We ran vdW-DF3-opt2 on Sc3ZrCu2 in P4/mmm, tetragonal and found that its V/N is 18.7 Å³ per atom.

We ran DFT-r2SCAN on Ga4AlN4P in R3m, rhombohedral and found that its V/N is 12.8 Å³ per atom.

We ran DFT (LDA) on anti-CdI2-type dititanium oxide and found that its V/N is 11.6 Å³ per atom.

We ran SCAN+rVV10 on TlGaSSe in C2/m, monoclinic (+1.5% uniaxial strain parallel to [100]) and found that its V/N is 24.8 Å³ per atom.

When Ta2W3Ni in R-3m is calculated with MACE-MPA-0 (machine-learned potential), the V/N is 16.3 Å³ per atom.

When CsLaO2 in P63/mmc is calculated with DFT-r2SCAN, the V/N is 21.2 Å³ per atom.

When antiperovskite Y3SnC is calculated with PET-OMAD-S (machine-learned potential), the V/N is 22.6 Å³ per atom.

We ran DFT-PBEsol on Li2LaYTe4 in P2/m, monoclinic and found that its V/N is 28.9 Å³ per atom.

We ran EAM (force field) on Pd3Pt3Cu2 in Immm, orthorhombic and found that its V/N is 13.9 Å³ per atom.

When NbAl in P63/mmc, hexagonal is calculated with MS-B86bl, the V/N is 17.3 Å³ per atom.

We ran DFT-PBEsol on BaAg2O2 in I41/amd, tetragonal and found that its V/N is 18.0 Å³ per atom.

We ran DFT-r2SCAN on LaPtSi in I41md, tetragonal ((001)-plane biaxial strain: -1%) and found that its V/N is 22.0 Å³ per atom.

When Na2ThAs2 in P-3m1, trigonal is calculated with r2SCAN+SOC, the V/N is 26.3 Å³ per atom.

We ran DFT-HSE06 on Zr2Co2Cu in Immm and found that its V/N is 15.3 Å³ per atom.

When RuPtO4 in Cmmm, orthorhombic is calculated with DFT-HSE06, the V/N is 10.5 Å³ per atom.

When Rh2B in Pnnm is calculated with DFT-HSE06, the V/N is 11.7 Å³ per atom.

When GaAlAsSb in P3m1, trigonal (pressure: 2 GPa) is calculated with DFT (LDA), the V/N is 24.3 Å³ per atom.

We ran SevenNet-0 (machine-learned potential) on BaCuAuF6 in C2 and found that its V/N is 16.9 Å³ per atom.

When YRu2RhB2 in Cmmm is calculated with BLYP, the V/N is 13.8 Å³ per atom.

When Na3TaSe3S in Cm, monoclinic is calculated with DFT-HSE06, the V/N is 31.5 Å³ per atom.

We ran HSE06+D3 on MgOBr in C2/m, monoclinic and found that its V/N is 17.6 Å³ per atom.

When VWCN in P3m1 is calculated with vdW-DF-cx, the V/N is 9.5 Å³ per atom.

When ordered CaS0.5Se0.5 in P-4m2, tetragonal is calculated with DFT-PBEsol, the V/N is 32.2 Å³ per atom.

We ran r2SCAN+D3(BJ) on Hf3S2SeTe3 in R3, rhombohedral and found that its V/N is 27.1 Å³ per atom.